[GGA-PBEsol] TlHfSe2Cl (P21/m): B0 = 23 GPa
[DFT-LDA] AgGaP2SeS5 (P1, No. 1) (remark: doubtful: it includes the strain energy of another functional's geometry): excess enthalpy over a mechanical mixture of C2 AgGaP2S6 and C2 AgGaP2Se6 = 1.287 meV/atom